Calculated properties

| Compound | Space group | Method | Result |
|---|---|---|---|
| TaOI2 | C2/m | r2SCAN+D4 | theoretical density 6.83 g/cc; E_hull (compound itself excluded from the hull) -16 meV per atom |
| YIrSn | Pnma | r2SCAN | theoretical density 10.44 g/cc; E_hull (compound itself excluded from the hull) -73 meV per atom; E_coh 5.74 eV per atom; density of states at the Fermi energy 0.46 per eV per atom |
| NbNi2Si2 | I4/mmm | r2SCAN+rVV10 | theoretical density 6.98 g/cc; E_hull (compound itself excluded from the hull) 45 meV per atom; E_coh 5.86 eV per atom; density of states at the Fermi energy 0.50 per eV per atom |
| ZrTi | P6/mmm | r2SCAN | theoretical density 5.62 g/cc; E_hull (compound itself excluded from the hull) 47 meV per atom; E_coh 5.14 eV per atom; density of states at the Fermi energy 0.79 per eV per atom |
| SBr2 | P-1 | r2SCAN+D4 | theoretical density 3.30 g/cc; E_hull (compound itself excluded from the hull) 32 meV per atom |
| BaSrZr2O6 | Fm-3m | r2SCAN | theoretical density 5.73 g/cc; E_hull (compound itself excluded from the hull) 29 meV per atom; E_coh 6.79 eV per atom |
| CsHoF4 | C2/m | r2SCAN | theoretical density 5.16 g/cc; E_hull (compound itself excluded from the hull) 36 meV per atom |
| LiFeF4 | P21/c | r2SCAN+U | theoretical density 3.53 g/cc; E_hull (compound itself excluded from the hull) 5 meV per atom |
| LiRu2Sn | Fm-3m | r2SCAN | theoretical density 9.23 g/cc; E_hull (compound itself excluded from the hull) 254 meV per atom; E_coh 4.29 eV per atom; density of states at the Fermi energy 1.02 per eV per atom |
| Eu4Cr2N5H3 | Pmmm | r2SCAN | theoretical density 7.74 g/cc; E_hull (compound itself excluded from the hull) 82 meV per atom; E_coh 4.23 eV per atom; density of states at the Fermi energy 0.56 per eV per atom |
| MgMn2O4 (magnesium manganese(III) oxide) | Imma | PBE | theoretical density 4.45 g/cc; E_hull (compound itself excluded from the hull) 13 meV per atom; E_coh 5.07 eV per atom; density of states at the Fermi energy 0.04 per eV per atom |
| Ra11Sb4Se5 | C2/m | r2SCAN | theoretical density 6.06 g/cc; E_coh 3.60 eV per atom |
| RbScF4 | Cmcm | r2SCAN+rVV10 | theoretical density 3.29 g/cc; E_hull (compound itself excluded from the hull) 21 meV per atom; E_coh 5.35 eV per atom |
| CuFe2TaO6 | R3 | r2SCAN | theoretical density 7.00 g/cc; E_coh 5.74 eV per atom |
| Zn3NiS4 | R3m | r2SCAN | theoretical density 4.22 g/cc; E_hull (compound itself excluded from the hull) 44 meV per atom; E_coh 3.42 eV per atom; density of states at the Fermi energy 0.16 per eV per atom |
| Ba3FeNbO7 | I4mm | r2SCAN | theoretical density 6.17 g/cc; E_hull (compound itself excluded from the hull) 0 meV per atom; E_coh 5.94 eV per atom |